Compound & Symmetry & Functional & Remark & E_onset (direct absorption, α = 1/μm) [eV] & Calculated onset energy in excess of the band gap Eg [eV] & E_onset (direct absorption, α = 10/μm) [eV] & Linear absorption coefficient (direct transitions, 589 nm) [per μm] & Theoretical maximum power conversion efficiency of a 0.5 μm thick solar cell from direct absorption [%] \\
\hline
Ba₃Hf₂NpO₉ & No. 164 & r2SCAN shifted to the HSE06 gap & - & 4.11 & 0.40 & 6.44 & 0.00 & 0.1 \\
C₁₂H₂₄N₁₀O₈Zn & No. 2 & r2SCAN+rVV10 shifted to the HSE06 gap & - & 4.21 & 0.01 & 4.22 & 0.00 & 0.0 \\
CaF₈Mn₂Pb & No. 65 & r2SCAN+U shifted to the HSE06 gap & - & 5.47 & 0.24 & 6.25 & 0.00 & 0.0 \\
FrO₈S₂V & No. 147 & r2SCAN+U shifted to the HSE06 gap & - & 3.47 & 0.25 & 5.02 & 0.00 & 0.9 \\
AsInO₄ & No. 63 & r2SCAN shifted to the HSE06 gap & - & 3.98 & 0.49 & 5.44 & 0.00 & 0.3 \\
ClF₂PbRb & No. 63 & r2SCAN shifted to the HSE06 gap & - & 5.63 & 0.15 & 5.77 & 0.00 & 0.0 \\
Sc(HPO₄)(H₂PO₄)·H₂O & No. 14 & r2SCAN shifted to the HSE06 gap & - & 7.10 & 0.11 & 7.27 & 0.00 & 0.0 \\
C₁₈H₁₅N₅O & No. 2 & r2SCAN+rVV10 shifted to the HSE06 gap & - & 3.40 & 0.05 & 3.40 & 0.00 & 1.7 \\
C₈H₁₆ & No. 14 & r2SCAN+rVV10 shifted to the HSE06 gap & - & 7.91 & 0.07 & 8.20 & 0.00 & 0.0 \\
K₃LiNa₂O₆Te & No. 9 & r2SCAN shifted to the HSE06 gap & - & 4.89 & 0.74 & 5.46 & 0.00 & 0.0 \\
C₇H₁₄ClN₁₀O₆Pr & No. 2 & r2SCAN+rVV10 shifted to the HSE06 gap & 4f levels left out & 5.34 & 0.01 & 5.44 & 0.00 & 0.0 \\
C₃H₅N₅O₃Zn & No. 9 & r2SCAN+rVV10 shifted to the HSE06 gap & - & 6.36 & 0.13 & 6.55 & 0.00 & 0.0 \\